Calculated properties

La$_{2}$YRhO$_{6}$ (Pc, no. 7)
functional: DFT (r2SCAN)
density: 6.79 g/cm³
energy above competing phases: 29 meV/atom
cohesive energy: 6.50 eV/atom

Ga4O5 (Cm)
functional: DFT (r2SCAN)
density: 5.82 g/cm³
energy above competing phases: 52 meV/atom
cohesive energy: 4.73 eV/atom
states at Fermi level: 0.03 per eV per atom

In (Fm-3m), no spin
functional: DFT (r2SCAN)
density: 7.27 g/cm³
cohesive energy: 2.40 eV/atom
states at Fermi level: 0.436 per eV per atom
lab value: In (I4/mmm): cohesive energy = 58 kcal/mol (298 K); In (distorted fcc, I4/mmm): density = 7.3 g/cm³

Tm$_{4}$OsTe (Pnma, no. 62)
functional: DFT (r2SCAN)
density: 10.85 g/cm³
energy above competing phases: -1 meV/atom
states at Fermi level: 0.70 per eV per atom

CsFeO$_{2}$ (I-42d, no. 122)
functional: DFT (r2SCAN)
density: 4.99 g/cm³
cohesive energy: 4.54 eV/atom

GaSn2Sb (Pmn21)
functional: r²SCAN+rVV10
density: 5.63 g/cm³
energy above competing phases: 23 meV/atom
cohesive energy: 3.27 eV/atom
states at Fermi level: 0.02 per eV per atom

GaBO3 (C2/m)
functional: DFT (r2SCAN)
density: 5.25 g/cm³
cohesive energy: 5.72 eV/atom

Na$_{2}$SrNi$_{2}$O$_{6}$ (C2/c, no. 15)
functional: r²SCAN+U
density: 4.47 g/cm³

Sr$_{4}$ScO$_{5}$ (R-3m, no. 166)
functional: DFT (r2SCAN)
density: 4.74 g/cm³
energy above competing phases: 99 meV/atom
cohesive energy: 5.50 eV/atom
states at Fermi level: 0.09 per eV per atom

Mn$_{2}$FeAl$_{8}$ (Cmcm, no. 63)
functional: DFT (r2SCAN)
density: 4.01 g/cm³
energy above competing phases: 46 meV/atom
cohesive energy: 3.81 eV/atom
states at Fermi level: 0.31 per eV per atom

FeSc$_{2}$Te$_{4}$ (P2/m, no. 10)
functional: r²SCAN+rVV10
density: 5.79 g/cm³
cohesive energy: 4.36 eV/atom
states at Fermi level: 0.052 per eV per atom

Cu$_{2}$Zn$_{3}$O$_{4}$ (P1, no. 1)
functional: DFT (r2SCAN)
density: 5.85 g/cm³
energy above competing phases: 122 meV/atom
cohesive energy: 3.76 eV/atom

Co$_{3}$TiS$_{5}$ (P-3m1, no. 164)
functional: r²SCAN+rVV10
density: 4.78 g/cm³
energy above competing phases: 26 meV/atom
cohesive energy: 4.75 eV/atom
states at Fermi level: 0.21 per eV per atom

V$_{3}$Mn$_{4}$Ga (R3, no. 146)
functional: DFT (r2SCAN)
density: 6.69 g/cm³
energy above competing phases: 111 meV/atom
cohesive energy: 3.89 eV/atom
states at Fermi level: 0.60 per eV per atom

Ti$_{5}$MoC$_{6}$ (C2/m, no. 12)
functional: DFT (r2SCAN)
density: 5.57 g/cm³
energy above competing phases: 18 meV/atom
cohesive energy: 7.08 eV/atom
states at Fermi level: 0.31 per eV per atom

α-lanthanum metaborate
functional: DFT (r2SCAN)
density: 4.21 g/cm³
energy above competing phases: 5 meV/atom
cohesive energy: 6.90 eV/atom
lab value: density = 4.18 g/cm³ (monoclinic, single crystal)